Compound & Case & Functional & Remark & O-N bond length [Å] & Highest harmonic wavenumber of the defect's atoms, with the host held [cm-1] & Bader charge of that O [e] & Bader charge of that N [e] \\
\hline
N_O in amorphous In-Ga-Zn-O (In:Ga:Zn = 1:2:1) & charge +1, as N bonded to an O, with O bonded to Ga at 2.00 Å, Ga at 2.18 Å, In at 2.29 Å, and N bonded to Ga at 1.93 Å, Ga at 1.97 Å, Zn at 2.23 Å & DFT-r2SCAN & a learned potential made the glass & 1.554 & 716 & -0.94 & -0.95 \\
N on O's site in amorphous Ga-Zn oxide (Ga:Zn = 1:5) & charge +1, as N bonded to an O, with O bonded to Zn at 2.03 Å, Zn at 2.06 Å, Zn at 2.36 Å, and N bonded to Ga at 1.91 Å, Zn at 1.97 Å, Zn at 1.98 Å & DFT-r2SCAN & a learned potential made the glass & 1.545 & 756 & -0.88 & -0.94 \\